r²SCAN+U+rVV10 gives Cs2NaVCl6 [Fm-3m] (at 300 K) a median mean free path of heat-carrying phonons of 10 nm, a median vg of heat-carrying phonons of 1.8 km/s and a median lifetime of heat-carrying phonons of 5.5 ps.